Calculated properties

Ag4Ba2Sb3As (space group P-4m2); r²SCAN+rVV10; d_NN(Ag–Sb): 2.74 angstrom; d_NN(Ag–As): 2.77 angstrom; d_NN(Ba–Sb): 3.64 angstrom
ZrRhCu2 (space group I-4m2); DFT (r2SCAN); imaginary dielectric function ε_2 (interband only) at 3 eV: 16; imaginary dielectric function ε_2 (interband only) at 5 eV: 11
Cu2NiY (space group Cmcm); DFT (r2SCAN) (remark: metallic, and in good metals electrons carry most of the heat); bulk/shear modulus ratio: 2.99; speed of sound (longitudinal): 4.62 km s⁻¹; v_t: 2.22 km s⁻¹; average sound speed v_avg: 2.50 km s⁻¹; T_D: 298 K; minimum lattice thermal conductivity: 0.81 W m-1 K-1
Nb10Ge6B (space group P-31m); DFT (r2SCAN); volume-normalised absorption cross-section of a small spherical particle in water over 400–700 nm: 13 μm²/μm³; volume-normalised absorption cross-section of a small spherical particle in water over 700–1350 nm: 4.4 μm²/μm³
Mo8WNb3 (space group Immm); DFT (r2SCAN); electronic density of states at the Fermi level N(E_F): 0.50 per eV per atom
Bi4MnFe3O12 (space group P1); r²SCAN+U; formation energy per atom: -1.6 eV per atom
Au2BaSiTe4 (space group I222); r²SCAN+rVV10; EFG tensor eigenvalue V_zz for Ba: -4.22 ×10²¹ V/m²; quadrupole asymmetry parameter for barium: 0.74; magnitude of C_Q(Ba): 24.1 MHz; highest Ba NQR frequency: 13.1 MHz; EFG tensor eigenvalue V_zz for Si: 0.55 ×10²¹ V/m²; quadrupole asymmetry parameter for silicon: 0.90
Al3ZnNb12 (space group Pmmm); DFT (r2SCAN); Re(ε) at 633 nm: -4.0; absorptive part ε_2 of the complex permittivity for 633 nm light: 28
Al2Ga2IrCa (space group Pmma); DFT (r2SCAN); electronic density of states at the Fermi level N(E_F): 0.21 per eV per atom
ZrPbBr6 (space group C2/m); r²SCAN+rVV10; EFG tensor eigenvalue V_zz for Pb: 14.2 ×10²¹ V/m²; quadrupole asymmetry parameter for lead: 0.73; EFG tensor eigenvalue V_zz for Zr: 1.01 ×10²¹ V/m²; quadrupole asymmetry parameter for zirconium: 0.01; magnitude of C_Q(Zr): 4.30 MHz; highest Zr NQR frequency: 1.29 MHz
Al2NiV3C (space group Fd-3m); DFT (r2SCAN); V/N: 12 A^3/atom
K3NaSi4 (space group P21/c); DFT (r2SCAN); bulk/shear modulus ratio: 1.79; speed of sound (longitudinal): 4.33 km s⁻¹; v_t: 2.45 km s⁻¹; average sound speed v_avg: 2.72 km s⁻¹; T_D: 259 K; minimum lattice thermal conductivity: 0.52 W m-1 K-1
In2Pt2Sc (space group Pmmn); DFT (r2SCAN); total DOS at the Fermi energy calculated with SOC: 0.44 per eV per atom
V3GaCoSe8 (space group R3m); r²SCAN shifted to the HSE06 gap; refractive index for 589 nm light polarised normal to the c axis: 4.00; n (E ∥ c, λ = 589 nm): 3.93
LuYO4 (space group Cm); DFT (r2SCAN); K_0: 165 GPa
Ga6Au3Y2 (space group P-62m); DFT (r2SCAN); plasma energy: 3.77 eV; square root of the mean-square Fermi velocity: 5.42 ×10⁵ m/s; bulk resistivity × electron mean free path: 20.8 ×10⁻¹⁶ Ω m²; minimum plasma frequency: 3.25 eV; ω_p,max: 4.65 eV; figure of merit ρλ along the optimal transport axis: 12.3 ×10⁻¹⁶ Ω m²